Crystal; Case; Method; Remark; Result
bare NiSi(010), in the setting Pnma, whose b is the shortest axis; "surface Ni atom (bonded to 4 Si, and to C and In of the adsorbate; 0.4 Å above the adsorbate-free surface's top heavy atom) beside intact adsorbed InMe3, coverage 0.89 per nm²"; RPBE ΔSCF on r²SCAN+rVV10 geometries; "its lab check passed, but had no case like this; the thin slab distorts; the surface is metastable, as it has a lower form; partly dissociated, with a bond stretched by over 18%; its calibration, in a metal, may not carry over; at best metastable, as a reacted form is lower"; Ni 2p3/2 binding energy (referenced to the Fermi level, calibrated to one measured line) 853.14 eV
clean NiAl(110); "surface Ni atom (bonded to 6 Al and 4 Ni, and to Cl of the adsorbate; 0.2 Å below the adsorbate-free surface's top heavy atom; one of 2 alike) beside reacted GeCl4 (split into Cl3Ge (on Al and Ni) and Cl (on Al and Ni)), at a coverage of 1.08/nm²"; RPBE ΔSCF on r²SCAN+rVV10 geometries; "its lab check passed, but had no case like this; other products may be lower"; "Ni 2p3/2 binding energy (referenced to the Fermi level, calibrated to one measured line) 852.45 eV; ΔEB(Ni 2p3/2) relative to the substrate line -0.42 eV"